1. KSr2F6 in Immm: HSE06 largest unsigned sphere-projected magnetic moment among fluorine sites 0.48 Bohr magnetons
2. Cs2TaBr4F2 in C2/m: HSE06 largest unsigned sphere-projected magnetic moment among tantalum sites 0.34 Bohr magnetons
3. monoclinic F5 Ni1 Ru1 in C2/c, No. 15: HSE06 largest unsigned sphere-projected magnetic moment among nickel sites 1.73 Bohr magnetons, largest unsigned sphere-projected magnetic moment among ruthenium sites 0.64 Bohr magnetons
4. triclinic Ag1 S14 Si2 Y6 in P1, No. 1: HSE06 largest unsigned sphere-projected magnetic moment among silver sites 0.23 Bohr magnetons, largest unsigned sphere-projected magnetic moment among sulfur sites 0.14 Bohr magnetons
5. triclinic Cl8 Cu2 Tl1 Zr1 in P1̄, No. 2: HSE06 largest unsigned sphere-projected magnetic moment among copper sites 0.35 Bohr magnetons
6. triclinic Cr2 Li5 Mn3 O10 in P1̄, No. 2: HSE06 largest unsigned sphere-projected magnetic moment among manganese sites 3.38 Bohr magnetons, largest unsigned sphere-projected magnetic moment among chromium sites 2.39 Bohr magnetons, largest unsigned sphere-projected magnetic moment among oxygen sites 0.13 Bohr magnetons
7. MnInBr2Cl in P21/m: HSE06 largest unsigned sphere-projected magnetic moment among manganese sites 4.45 Bohr magnetons
8. triclinic Ag1 O4 S1 in P1̄, No. 2: HSE06 largest unsigned sphere-projected magnetic moment among silver sites 0.55 Bohr magnetons
9. tetragonal O4 Ra1 Re1 in I4₁/a, No. 88: HSE06 largest unsigned sphere-projected magnetic moment among rhenium sites 0.33 Bohr magnetons
10. tetragonal F12 Na1 Sc4 in I4/mmm, No. 139: HSE06 largest unsigned sphere-projected magnetic moment among scandium sites 0.16 Bohr magnetons
11. triclinic C₂₀H₁₆Cu₂N₄O₂₁V₈ in P1̄, No. 2: HSE06 largest unsigned sphere-projected magnetic moment among copper sites 0.73 Bohr magnetons, largest unsigned sphere-projected magnetic moment among vanadium sites 0.64 Bohr magnetons
12. triclinic O9 V4 Zn2 in P1̄, No. 2: HSE06 largest unsigned sphere-projected magnetic moment among vanadium sites 1.45 Bohr magnetons
13. monoclinic F4 Ge1 Mn1 in C2/c, No. 15: HSE06 largest unsigned sphere-projected magnetic moment among manganese sites 4.24 Bohr magnetons
14. rhombohedral B4 Bi1 Cr3 O12 in R32, No. 155: HSE06 largest unsigned sphere-projected magnetic moment among chromium sites 2.45 Bohr magnetons
15. monoclinic Cd2 Cl8 Na1 Pb1 in P2/m, No. 10: HSE06 largest unsigned sphere-projected magnetic moment among lead sites 0.19 Bohr magnetons, largest unsigned sphere-projected magnetic moment among chlorine sites 0.13 Bohr magnetons
16. triclinic Ag2 Cl8 Mn1 Rb1 in P1̄, No. 2: HSE06 largest unsigned sphere-projected magnetic moment among manganese sites 3.74 Bohr magnetons, largest unsigned sphere-projected magnetic moment among silver sites 0.40 Bohr magnetons, largest unsigned sphere-projected magnetic moment among chlorine sites 0.23 Bohr magnetons
17. cubic Cu1 Fe3 O12 Sr4 in Im3̄m, No. 229: HSE06 largest unsigned sphere-projected magnetic moment among iron sites 3.31 Bohr magnetons, largest unsigned sphere-projected magnetic moment among copper sites 1.07 Bohr magnetons, largest unsigned sphere-projected magnetic moment among oxygen sites 0.14 Bohr magnetons
18. orthorhombic Ba1 Cr2 La2 O9 Ti1 in Cmmm, No. 65: HSE06 largest unsigned sphere-projected magnetic moment among chromium sites 2.38 Bohr magnetons
19. MgCo5MnO12 in P1: HSE06 largest unsigned sphere-projected magnetic moment among manganese sites 2.63 Bohr magnetons, largest unsigned sphere-projected magnetic moment among cobalt sites 1.01 Bohr magnetons
20. trigonal Cr1 O6 Pr1 Te1 in P3̄1c, No. 163: HSE06 (remark: 4f moments left out) largest unsigned sphere-projected magnetic moment among chromium sites 2.46 Bohr magnetons
21. rhombohedral Mg2 Mo1 O6 U1 in R3, No. 146: HSE06 largest unsigned sphere-projected magnetic moment among molybdenum sites 1.71 Bohr magnetons, largest unsigned sphere-projected magnetic moment among uranium sites 1.00 Bohr magnetons
22. Cr4OF11 in P-1: HSE06 largest unsigned sphere-projected magnetic moment among chromium sites 2.44 Bohr magnetons, largest unsigned sphere-projected magnetic moment among oxygen sites 0.48 Bohr magnetons
23. monoclinic B1 Bi1 Cr1 O5 in C2/c, No. 15: HSE06 largest unsigned sphere-projected magnetic moment among chromium sites 1.76 Bohr magnetons, largest unsigned sphere-projected magnetic moment among oxygen sites 0.13 Bohr magnetons
24. tetragonal Cl8 Mn2 Pb1 Sr1 in I4̄m2, No. 119: HSE06 largest unsigned sphere-projected magnetic moment among manganese sites 4.33 Bohr magnetons